DFT results

[r2SCAN+rVV10] α-cristobalite SiO2(101) with 4.9 single silanols per nm², reaction O-SiH(NMe2)2* → O-SiH(NMeCH2)* + HNMe2 (hydrogen transfer between ligands; following O-H* + SiH(NMe2)3 → O-SiH(NMe2)2* + HNMe2; the grafted Si is bonded to one O of the surface), 1.63 nm² cell: H-N distance at the transition state (a bond that the reaction forms) = 1.14 Å, Si-C distance at the transition state (a bond that the reaction forms) = 2.22 Å, C-H distance at the transition state (a bond that the reaction breaks) = 1.75 Å, Si-N distance at the transition state (a bond that the reaction breaks) = 1.86 Å, lower bound on the transition state's imaginary frequency = 728 cm-1
[r2SCAN+rVV10] β-Si3N4(0001) terminated with 6.0 NH2 and 6.0 NH groups per nm², reaction N-Zr(C5H5)(NMe2)2* + NH3 → N-Zr(C5H5)(NH2)(NMe2)* + HNMe2 (co-reactant's ligand exchange; following N-H* + ZrCp(NMe2)3 → N-Zr(C5H5)(NMe2)2* + HNMe2; the grafted Zr is bonded to one NH of the surface), 1.50 nm² cell: H-N distance at the transition state (a bond that the reaction forms) = 1.28 Å, Zr-N distance at the transition state (a bond that the reaction forms) = 2.35 Å, N-H distance at the transition state (a bond that the reaction breaks) = 1.30 Å, Zr-N distance at the transition state (a bond that the reaction breaks) = 2.36 Å, lower bound on the transition state's imaginary frequency = 1172 cm-1
[r2SCAN+rVV10] clean TiN(100), reaction Hhfac → hfac* + H* (by O-H scission, with the H going to the surface's N; Hhfac = hexafluoroacetylacetone (enol)), 1.16 nm² cell: H-N distance at the transition state (a bond that the reaction forms) = 1.27 Å, O-H distance at the transition state (a bond that the reaction breaks) = 1.22 Å, lower bound on the transition state's imaginary frequency = 1076 cm-1, zero-point correction to the transition-state energy (relative to the separated reactants) = -0.16 eV